Calculated properties

Q: What does LDA give for Sn$_2$Mn$_3$Mo$_3$ (Pm)?
A: The lattice constant a is 5.335 Å, the lattice constant b is 4.283 Å, the lattice constant c is 5.385 Å, the density is 9.972 g/cm³, the mean distance to the nearest neighbour is 2.487 Å and the β of the conventional cell is 110.9 °.

Task: estimate the PBE+U result for Ba3InFeO6 (R-3c).
Answer: lattice constant a 10.36 Å and lattice constant c 11.53 Å

Q: What does PBE give for Al$_2$Ni$_9$Er (P4/mmm)?
A: The lattice constant a is 3.683 Å and the lattice constant c is 10.71 Å.

Measurements on unstrained H2CdO2 (CdI2 type, P-3m1) find a = 3.48, c = 4.67 Å. Measurements on unstrained H2CdO2 (trigonal, P-3m1) find a density of 4790 kg/m³ (288 K).
Q: What does PBE+D3(BJ) give for β-H$_2$CdO$_2$ (under biaxial strain of -0.8% in the (0001) plane)?
A: The lattice constant a is 3.525 Å, the lattice constant c is 4.614 Å, the density is 4.898 g/cm³, the mean distance to the nearest neighbour is 1.245 Å, the shortest distance from O to its first shell of neighbours is 0.975 Å and the longest distance from O to its first shell of neighbours is 0.975 Å.

Task: estimate the r²SCAN result for In$_2$Ag$_9$Au (Cmmm) (+1.6% [100] uniaxial strain).
Answer: lattice constant a 5.922 Å, lattice constant b 17.64 Å, lattice constant c 4.167 Å, density 10.66 g/cm³, mean distance to the nearest neighbour 2.915 Å and shortest distance from In to its first shell of neighbours 2.911 Å

Q: What does PBE+D3(BJ) give for NbScS$_4$ (P2/m)?
A: The lattice constant a is 5.552 Å, the lattice constant b is 3.487 Å, the lattice constant c is 6.139 Å, the density is 3.718 g/cm³, the mean distance to the nearest neighbour is 2.459 Å and the β of the conventional cell is 90.08 °.

Q: What does PBE give for ScBSe3 (I-4m2) (-1.5% biaxial strain in the (001) plane)?
A: The lattice constant a is 3.570 Å, the lattice constant c is 15.81 Å, the density is 4.824 g/cm³, the mean distance to the nearest neighbour is 2.298 Å, the shortest distance from B to its first shell of neighbours is 2.147 Å and the longest distance from B to its first shell of neighbours is 2.147 Å.

Q: What does r²SCAN give for ZrCr$_2$CN$_2$ (I4mm)?
A: The lattice constant a is 3.097 Å, the lattice constant c is 13.05 Å, the density is 6.244 g/cm³, the mean distance to the nearest neighbour is 2.075 Å, the shortest distance from Cr to its first shell of neighbours is 1.973 Å and the longest distance from Cr to its first shell of neighbours is 2.210 Å.